DFT results

According to r²SCAN+D4, a neutral O vacancy (V<sub>O</sub>) in LaKO<sub>2</sub> in P6<sub>3</sub>/mmc, hexagonal (32-atom cell, from the pure elements) has a formation enthalpy of 7.0 eV. According to HSE06 hybrid DFT, Al<sub>3</sub>AgCo<sub>2</sub> (110) in P4/mmm, tetragonal (4.0 Å film) (remark: doubtful) has a WF of 4.4 eV. At the r2SCAN meta-GGA level, CoRu<sub>5</sub>Sc<sub>6</sub> (001) in Immm, orthorhombic (20.0 Å film) shows a surface energy per unit area of 2.0 J/m^2. At the r²SCAN-L level, NiIrBaAs<sub>2</sub> (100) in I-4m2, tetragonal (10.0 Å film) (remark: doubtful: it includes the strain energy of another functional's geometry) shows a surface energy per unit area of 0.7 J/m^2. At the HSE06+D3(BJ) level, neutral antisite Te on the Pt sublattice (Te<sub>Pt</sub>) in PtTaTe<sub>5</sub> in Cmcm, orthorhombic (42-atom cell) (remark: doubtful) shows a D(E) averaged from about 0.4 eV below to about 0.4 eV above E<sub>F</sub> of 0.264 states/eV per atom. According to HISS+SOC, IrSn2 in Fm-3m has a D(E) averaged from about 0.4 eV below to about 0.4 eV above E<sub>F</sub> of 0.312 states/eV per atom. At the DFT (PBEsol) level, Co<sub>5</sub>Ir<sub>2</sub> in R-3m, rhombohedral shows a lattice parameter along the a axis of 2.585 angstrom, a c of 42.75 angstrom, a density of 13.68 g cm⁻³, a mean NN distance of 2.474 angstrom and a shortest interatomic contact of 2.417 angstrom. At the MGGAC level, Ge-site Sb (Sb<sub>Ge</sub>) in Sc<sub>4</sub>GeTe<sub>3</sub> in Cmmm, orthorhombic (1 in 4) shows a D(E) averaged from about 0.4 eV below to about 0.4 eV above E<sub>F</sub> of 0.511 states/eV per atom.